Compound; System; Method; Remark; IP (bulk VBM, average of both sides) [eV]
vacuum-separated HfO2 (112) slab containing 8 cation planes and constructed from the tetragonal structure (space group P42/nmc); hkl for a 3.6 × 3.6 × 5.2 Å cell, ε_biax = -3%, bare; HSE06 on r2SCAN+rVV10 geometries; "this method missed its lab check; it may have no barrier to the lower form; only metastable; the k-mesh can miss a band edge"; 8.05